When an isolated sheet of OsO2Cl2 [#139] (number of layers: 3) is calculated with DFT (LDA), the theoretical band gap is 0.0 eV.